Simulation summary

Q: What does PET-OMAD-S (machine-learned potential) give for AgAuCd2Sb2 in P-4m2?
A: The energy relative to the composition-weighted average of AuCdSb and AgCdSb in their F4̄3m forms is 3.859 meV atom⁻¹.